First-principles data

| Compound | Symmetry | Functional | Remark | Result |
|---|---|---|---|---|
| SnTi₅ | Cmmm | PET-OMAD-S (machine-learned potential) | doubtful: it relaxed to a cell whose proportions differ from the given one's by over 8% | atomic volume 17.2 Å^3/atom |
| Ti₂SO₂ | C2 | PBEsol+DMFT | - | long-time d-shell moment in the paramagnet (maximum over sites) 0.188 Bohr magnetons; highest instantaneous on-site magnetic moment of the d electrons 1.421 Bohr magnetons; ratio of the quasiparticle effective mass to the band mass 1.313 |
| GaMo | Cmcm | r²SCAN | - | DOS near EF (about ±0.2 eV) 0.780 states/eV per atom; avg. Fermi velocity vF 3.694 10⁵ m/s |
| MgLaPd2Al | I-4m2 | HSE06 | - | incompressibility 84 GPa |